Simulation summary

- non-crystalline B17Fe76Sc7: r²SCAN (remark: a learned potential made the glass) mass density 6.866 g/cm3, mean bond distance 2.533 Å, formation energy relative to the pure elements 0.0162 eV atom⁻¹